WMoS4 (space group P-6m2), -2% uniaxial strain along [11-20] / r2SCAN+D3(BJ) / V/N 18 Å^3/atom
ScZrRuPt (space group F-43m), +1% biaxial strain in the (001) plane / MS2 / V/N 17 Å^3/atom
calcium peroxide (space group C2/c) / BLYP+D3(BJ) / V/N 13 Å^3/atom
SbNTe (space group P2_1/c) / rVV10 / V/N 34 Å^3/atom
MgZnCd2STe3 (space group Pm) / PET-MAD-S 1.6+D3(BJ) (machine-learned potential) / V/N 30 Å^3/atom
Cd2Be2SSe3 (space group Amm2) / GGA-PBEsol / V/N 21 Å^3/atom
W5Mo3 (space group P4/mmm) / optB86b-vdW / V/N 16 Å^3/atom
BaAl (space group I4/mmm) / GGA-PBEsol / V/N 32 Å^3/atom